Simulation summary

We ran r2SCAN on AgHg(SeO4)2 (space group P-1) and found that its mass density is 5.83 g/cm^3 and its crystal binding energy relative to isolated atoms is 3.12 eV/atom.
When F3ORu (space group No. 5) is calculated with r2SCAN, the mass density is 4.72 g/cm^3, the energy above the convex hull of competing phases is 9 meV atom⁻¹ and the crystal binding energy relative to isolated atoms is 4.05 eV/atom.